First-principles data

formula & symmetry & system & functional & workfunction [eV] \\
\hline
tetragonal HfNiZn$_5$(001) slab & P4/mmm, #123 & outermost layer HfZn, subsurface 2 Zn & DFT-r2SCAN & 3.65 \\
tongbaite (Cr$_3$C$_2$) & - & (001) surface plane, outermost layer C, subsurface Cr and Cr & DFT-r2SCAN & 4.12 \\
orthorhombic CaAg(110) slab & Cmcm, #63 & outermost layer Ca, subsurface Ag & DFT-r2SCAN & 2.56 \\
orthorhombic Zr$_3$Co(001) slab & Cmcm, #63 & outermost layer Zr, subsurface ZrCo & DFT-r2SCAN & 2.99 \\
monoclinic Ba$_8$IrPtAu$_2$(001) slab & P2/m, #10 & outermost layer half a plane of Au, subsurface 2 Ba & DFT-r2SCAN & 2.88 \\
orthorhombic Sr$_4$Ti$_4$O$_{11}$(100) slab & Amm2, #38 & outermost layer O, subsurface Ti$_2$O$_3$ & DFT-r2SCAN & 3.50 \\
monoclinic RuSbTe(001) slab & P2$_1$, #4 & outermost layer Te, subsurface Sb & DFT-r2SCAN & 4.56 \\
TiRuO4 & Cmmm & (100) surface, ending in O over TiRuO2 & DFT-r2SCAN & 5.71 \\
CsCl-type MnNi(111) slab & - & outermost layer Mn, subsurface Ni & DFT-r2SCAN & 3.88 \\
tetragonal EuPd$_2$P$_2$(001) slab & I4/mmm, #139 & outermost layer half a plane of P, subsurface Eu & DFT-r2SCAN & 3.40 \\
Y3Ni4Al2 & C2/m & (100) surface, ending in Y over Ni & DFT-r2SCAN & 2.80 \\
HfRuIrGa & F-43m & (111) surface, ending in half a plane of Ru over Hf & DFT-r2SCAN & 3.76 \\